{"compound": "negatively charged NV center with three back tin atoms in cubic SiC strained by (0%, 0%, −2%)", "method": "r2SCAN hyperfine tensor", "anisotropic hyperfine constant b of ¹³C at C1 [MHz]": 22.8}